First-principles data

PBE+U gives KLiMn3O6 (C2) (remark: doubtful: the run may have ended in a false, metastable or unconverged electronic or spin state) a CBM effective mass of 3.82 m_e.
PBE predicts that Cu$_7$NaO$_4$ (C2/m, #12) has a CBM effective mass of 1.44 m_e.